Computed values

HSE06@PBE gives Li2TaNbO6 (C2) (+1% uniaxial strain along [010], other dimensions held) a calculated electronic band gap of 5.76 eV.
AM05 gives ZrSi4N5 (R-3m) a calculated electronic band gap of 0.00 eV.
DFT-PBE predicts that TaNbP2 (Pmm2) (Pmm2 order with 12% unlike pairs) has a calculated electronic band gap of 0.00 eV.
DFT-HSE06 gives AgAuSc2O4 (P-6m2) a calculated electronic band gap of 2.72 eV.